At the r²SCAN level, an O atom (bonded to 1 In, 1 Ga and 2 Zn; 2.55 Å from the defect) at an O vacancy (charge +2; the missing O was bonded to 2 In and 2 Zn; nearest metals Zn at 2.0 Å, In at 2.2 Å, In at 2.5 Å, Zn at 2.6 Å and Ga at 3.1 Å) in non-crystalline InGaZnO4 (remark: such values missed their lab check; a learned potential made the glass; includes a lasting rearrangement of the glass) shows a ¹⁷O NMR quadrupolar coupling parameter C_Q of 1.33 MHz and an EFG asymmetry parameter η of 0.75.